{"formula": "clean a-InGaZnO₄ slab", "case": "surface Zn atom (bonded to 4 O; 1.7 Å below the adsorbate-free surface's top heavy atom) beside reacted ZnMe2 (split into CH3Zn (on O) and CH3 (on In)), at a coverage of 0.86/nm²", "xc": "HSE06 ΔSCF on r2SCAN+rVV10 geometries", "remark": "its lab check passed, but had no case like this; one small patch, and a learned potential made the glass; other products may be lower", "Zn 2p3/2 core-level shift with respect to the substrate line [eV]": 0.35}
{"formula": "ZnO(0001) (wurtzite, hydroxylated, 5.6 bridging OH/nm²)", "case": "surface Zn atom (bonded to 4 O, and to Cl of the adsorbate; 1.2 Å below the adsorbate-free surface's top heavy atom) beside reacted BCl3 (split into BCl (on O) and 2 × Cl (on Zn)), at a coverage of 0.92/nm²", "xc": "HSE06 ΔSCF on r2SCAN+rVV10 geometries", "remark": "its lab check passed, but had no case like this; the slab has an unscreened polarization field; the slab's own field lowers the top's lines by roughly 0.2 eV against the substrate's; other products may be lower", "Zn 2p3/2 core-level shift with respect to the substrate line [eV]": 0.23}